We ran ωB97M-V//ωB97X-D3(BJ) on the gas-phase ion-pair formation e⁻ + RhCp(N2) → Rh(N2)⁺ + Cp⁻ + e⁻ (remark: not checked against measurements; far from the other functionals; a ground state's spin is unsure) and found that its thermodynamic threshold (T = 0 K) is 8.39 eV. We ran ωB97M-V//ωB97X-D3(BJ) on the gas-phase dissociative ionization e⁻ + SiCl2(NMe3) → SiCl2⁺ + NMe3 + 2 e⁻ (remark: not checked against measurements) and found that its thermodynamic threshold (T = 0 K) is 10.78 eV. We ran B2GP-PLYP-D3(BJ)//ωB97X-D3(BJ) on the gas-phase ion-pair dissociation e⁻ + MoO2H2 → MoO2H⁺ (rearranged) + H⁻ + e⁻ (remark: not checked against measurements) and found that its thermodynamic threshold (T = 0 K) is 10.71 eV. When O⁻ formation from gaseous WOF by electron-induced ion-pair dissociation, leaving WF⁺ is calculated with PBE0-D3(BJ)//ωB97X-D3(BJ) (remark: not checked against measurements), the thermodynamic threshold (T = 0 K) is 14.25 eV. When the gas-phase ion-pair formation e⁻ + PH(CF3) → PH⁻ + CF3⁺ + e⁻ is calculated with B2GP-PLYP-D3(BJ)//ωB97X-D3(BJ) (remark: not checked against measurements), the thermodynamic threshold (T = 0 K) is 10.92 eV. We ran r2SCAN-D4//ωB97X-D3(BJ) on the gas-phase dissociative ionization e⁻ + HNEtMe → NHEt + CH3⁺ + 2 e⁻ (parent molecule: ethylmethylamine) and found that its thermodynamic threshold (T = 0 K) is 13.21 eV. When Br⁻ formation from gaseous CoBr(CO) by electron-induced ion-pair dissociation, leaving Co(CO)⁺ is calculated with ωB97M-V//ωB97X-D3(BJ) (remark: not checked against measurements), the thermodynamic threshold (T = 0 K) is 7.48 eV. We ran ωB97M-V//ωB97X-D3(BJ) on the gas-phase dissociative ionization e⁻ + ZnHPh → ZnPh + H⁺ + 2 e⁻ (remark: not checked against measurements) and found that its thermodynamic threshold (T = 0 K) is 16.85 eV. When TiCl4⁻ formation from gaseous TiCl4(PH3) by electron-induced dipolar dissociation with loss of PH3⁺ is calculated with r2SCAN-D4//ωB97X-D3(BJ) (remark: not checked against measurements), the thermodynamic threshold (T = 0 K) is 7.39 eV. When the fragmentation of an isolated AlCl2(NC4H8) molecule into AlCl2⁻ and NC4H8 upon electron attachment (ligand: pyrrolidino) is calculated with CCSD(T)//ωB97X-D3(BJ) (remark: not checked against measurements), the thermodynamic threshold (T = 0 K) is 1.70 eV. We ran ωB97M-V//ωB97X-D3(BJ) on the gas-phase dissociative electron attachment e⁻ + YO(OH) → Y(OH) + O⁻ (remark: not checked against measurements) and found that its thermodynamic threshold (T = 0 K) is 4.53 eV. When the gas-phase dissociative ionization e⁻ + Sn(CH2SiMe3)Cl3 → SnCl3⁺ + CH2SiMe3 + 2 e⁻ is calculated with ωB97M-V//ωB97X-D3(BJ) (remark: not checked against measurements), the thermodynamic threshold (T = 0 K) is 11.70 eV. We ran PBE0-D3(BJ)//ωB97X-D3(BJ) on the ionizing electron–GeF(OH)2 collision producing GeF(OH) + OH⁺ + 2e in the gas phase (remark: not checked against measurements) and found that its thermodynamic threshold (T = 0 K) is 14.94 eV. When the gas-phase dissociative ionization e⁻ + 2-C5F8 → CF3CFCCCF3 + F⁺ + 2 e⁻ (parent molecule: octafluoro-2-pentyne) is calculated with PBE0-D3(BJ)//ωB97X-D3(BJ), the thermodynamic threshold (T = 0 K) is 21.60 eV. We ran ωB97M-V//ωB97X-D3(BJ) on the gas-phase ion-pair formation e⁻ + GaH3(py) → GaH2(py)⁺ + H⁻ + e⁻ (py: pyridine) (remark: not checked against measurements) and found that its thermodynamic threshold (T = 0 K) is 7.77 eV. We ran ωB97M-V//ωB97X-D3(BJ) on NiBr⁻ formation by electron attachment to gas-phase NiOBr with loss of a neutral oxygen atom (remark: not checked against measurements; a ground state's spin is unsure) and found that its thermodynamic threshold (T = 0 K) is 1.77 eV.